DFT results

Crystal	Space group	System	Functional	Work function [eV]
AlB2-type MgB2	P6/mmm	(10-11) surface, 6.3 Å film	HSE06	3.7
tetragonal Ta3B2	P4/mbm, #127	(1 0 1)-oriented surface, 8.7 Å thick	HSE12s	3.9
MgTiCuIn	P4mm	(110) surface, 6.4 Å film	BEEF-vdW	4.1
MoNbTiS6	-	two-dimensional (2D) nanosheet	WC	6.1
tetragonal SnZn2Mg3	P4/mmm, #123	(1 1 0)-oriented surface, 7.0 Å thick	HSE06	4.0
trigonal Sn3CuAuCo	P-3m1, #164	(10-10)-oriented surface, 10.6 Å thick	r²SCAN+rVV10	4.5
orthorhombic CaBa5	Amm2, #38	(0 1 0)-oriented surface, 8.5 Å thick	r²SCAN+SOC	2.4
CoCuInBi	Pmc21	(110) surface, 6.4 Å film	PBEsol	4.0